DFT results

At the hybrid DFT (HSE06) level, monoclinic Al4NP3 (No. 8) shows a computed energy band gap of 1.33 eV.
At the TPSSh level, monoclinic Br2ICl (No. 12) (-1.5% equibiaxial strain in (001)) shows a computed energy band gap of 2.06 eV.